Simulation summary

compound & space group & theory & result \\
\hline
orthorhombic Mg3 Pt5 & Pbam & DFT-r2SCAN & interband ε2 (3 eV) 11; interband ε2 (5 eV) 5.9 \\
hexagonal C2 In1 Si1 Ta4 & P-6m2 & DFT-r2SCAN & interband ε2 (0.5 eV) 43; interband ε2 (0.75 eV) 45; interband ε2 (1 eV) 29; interband ε2 (1.25 eV) 39; interband ε2 (1.5 eV) 25; interband ε2 (2 eV) 20 \\
W2RuB2 & Immm & DFT-r2SCAN & interband ε2 (3 eV) 17; interband ε2 (5 eV) 14 \\
hexagonal Mn2 Pt3 Sr1 & P6/mmm & DFT-r2SCAN & interband ε2 (3 eV) 12; interband ε2 (5 eV) 5.4 \\
Sr4Mg3Zn & P4/mmm & DFT-r2SCAN & interband ε2 (3 eV) 5.2; interband ε2 (5 eV) 1.9 \\
YZr2Cu & Immm & DFT-r2SCAN & interband ε2 (0.5 eV) 42; interband ε2 (0.75 eV) 36; interband ε2 (1 eV) 31; interband ε2 (1.25 eV) 33; interband ε2 (1.5 eV) 30; interband ε2 (2 eV) 19 \\
tetragonal Ni1 Np1 Si3 & I4mm & DFT-r2SCAN & interband ε2 (3 eV) 20; interband ε2 (5 eV) 12 \\
orthorhombic Ca1 Ga1 Sn1 Sr1 & Amm2 & DFT-r2SCAN & interband ε2 (3 eV) 12; interband ε2 (5 eV) 5.6 \\
tetragonal Ba2 In1 Pd4 Zn3 & P-4m2 & DFT-r2SCAN & interband ε2 (3 eV) 7.0; interband ε2 (5 eV) 3.7 \\
orthorhombic Pt1 Si2 Y1 & Immm & DFT-r2SCAN & interband ε2 (3 eV) 13; interband ε2 (5 eV) 10 \\
monoclinic Cl2 Po2 Th1 & C2/m & r²SCAN+rVV10 & interband ε2 (3 eV) 4.5; interband ε2 (5 eV) 4.2 \\
ScRh3C & Pm-3m & DFT-r2SCAN & interband ε2 (3 eV) 18; interband ε2 (5 eV) 7.0 \\